Calculations on Fr₂TlAs (Amm2) with r2SCAN+rVV10 shifted to the HSE06 gap yield a long-wavelength refractive index of 3.36, an optical permittivity ε_opt of 11.3, a RI at 589 nm of 2.81, a static electronic birefringence of 0.830, a Δn at 589 nm of 0.515 and an absorption threshold for vertical transitions at α = 1 μm⁻¹ of 0.51 eV.
Calculations on ScAuSi (P-62m) with r²SCAN yield a minimum gold–silicon bond distance d_min of 2.51 angstrom and a minimum scandium–silicon bond distance d_min of 2.79 angstrom.
With r²SCAN, we obtain for La₄ON₃ (Cmmm) an average atomic basin volume of lanthanum from Bader analysis of 20.2 Å^3, an average atomic basin volume of oxygen from Bader analysis of 14.7 Å^3 and an average atomic basin volume of nitrogen from Bader analysis of 16.7 Å^3.
Calculations on Zr₂PtAu (P2₁/m) with r²SCAN yield a DOS at the Fermi level of 0.66 per eV per atom.